Simulation summary

The complex formed by interstitial C and a vacant Si site in NbSi2 (#180) was studied in DFT-PBEsol (remark: not checked against measurements), where its formation energy relative to the C_Si substitution equals 0.21 eV, its E_f − E_f,min for C sites, Nb-rich limit bounded by zero native defect formation energy equals 0.21 eV, its E_f − E_f,min for C sites, Si-rich limit bounded by zero native defect formation energy equals 2.37 eV and its ΔEf relative to the most stable C site (midpoint chemical potentials) equals 0.73 eV.